Simulation summary

formula; case; method; vibrational wavenumber in the harmonic approximation using a cell with 64 sites and a single k point [1/cm]
Si; (Ge_Si + N_Si) complex, charge -1, C3v symmetry, local vibrational mode: the only one, 2-fold degenerate; PBEsol at r²SCAN's lattice; 679